HfNb2TiO8 (Pm), V_Nb^0 (site 1 of 2), 24-atom supercell, elemental reference states by r2SCAN meta-GGA → formation energy E_f 6.44 eV
BaSr2CaSb2O (I4mm), (100) face, 9.9-Å-thick slab by HSE06 hybrid DFT → theoretical Eg 0.78 eV